Formula & Space group & Method & Remark & Lowest direct band-to-band transition energy minus band gap in DD-r2SCANH [eV] \\
\hline
mullite-type Bi$_{2}$Ga$_{4}$O$_{9}$ & - & DD-r2SCANH with spin-orbit coupling & - & 0.06 \\
ordered AgTe$_{0.5}$S$_{1.5}$ & Cc, monoclinic & DD-r2SCANH with spin-orbit coupling & - & 0.00 \\
magnesium cyanamide & R$\bar{3}$m, rhombohedral & DD-r2SCANH & - & 0.70 \\
CuBe2GaTe4 & I-42m & DD-r2SCANH with spin-orbit coupling & - & 0.70 \\
Sm2O2Te & I4/mmm & DD-r2SCANH & 4f levels left out & 0.92 \\
LiCd$_{2}$GaS$_{4}$ & I$\bar{4}$2m, tetragonal & DD-r2SCANH with spin-orbit coupling & - & 0.00 \\
Y$_{6}$WO$_{12}$ & R$\bar{3}$, rhombohedral & DD-r2SCANH with spin-orbit coupling & - & 0.06 \\
K2BaSnTe4 & I-42m & DD-r2SCANH with spin-orbit coupling & - & 0.03 \\
LiPa3O8 & Pm-3m & DD-r2SCANH with spin-orbit coupling & - & 0.09 \\
Ba$_{3}$AlP$_{3}$ & Cmce, orthorhombic & DD-r2SCANH with spin-orbit coupling & - & 0.06 \\
CALYO & I4mm, tetragonal & DD-r2SCANH with spin-orbit coupling & - & 0.60 \\
SrSb$_{2}$O$_{4}$ & C2/m, monoclinic & DD-r2SCANH with spin-orbit coupling & - & 0.32 \\
Ag$_{2}$CdSiS$_{4}$ & I$\bar{4}$2m, tetragonal & DD-r2SCANH with spin-orbit coupling & - & 0.13 \\
Rb$_{2}$Pb$_{2}$Se$_{3}$ & C2/c, monoclinic & DD-r2SCANH with spin-orbit coupling & - & 0.10 \\
Ag$_{4}$HgGe$_{2}$S$_{7}$ & Cc, monoclinic & DD-r2SCANH with spin-orbit coupling & - & 0.06 \\
Bi$_{14}$Mo$_{5}$O$_{36}$ & C2, monoclinic & DD-r2SCANH with spin-orbit coupling & - & 0.04 \\
CaYIO$_{6}$ & P$\bar{3}$1c, trigonal & DD-r2SCANH with spin-orbit coupling & - & 0.04 \\
zircon-type scandium arsenate & - & DD-r2SCANH with spin-orbit coupling & - & 0.00 \\
La2OSe2 & P21/c & DD-r2SCANH with spin-orbit coupling & - & 0.07 \\
CdBeTe$_{2}$ & I$\bar{4}$2d, tetragonal & DD-r2SCANH with spin-orbit coupling & - & 0.03 \\
Ag$_{3}$Sc(PO$_{4}$)$_{2}$ & C2/m, monoclinic & DD-r2SCANH with spin-orbit coupling & - & 0.17 \\
orthorhombic perovskite cadmium hafnate & - & DD-r2SCANH with spin-orbit coupling & - & 0.00 \\
strontium gallium tantalate & I4/m, tetragonal & DD-r2SCANH with spin-orbit coupling & - & 0.00 \\
Cu$_{3}$Ga$_{3}$Te$_{4}$Se$_{2}$ & C2, monoclinic & DD-r2SCANH with spin-orbit coupling & - & 0.00 \\